Calculated properties

HgCdTeS [Cc] by DFT (r2SCAN) → energy of mixing from CdHgS2 and CdHgTe2 in the I-42d structure 17.35 meV/atom